1. LaHg2 [P6/mmm], (0001) surface: r²SCAN workfunction 2.84 eV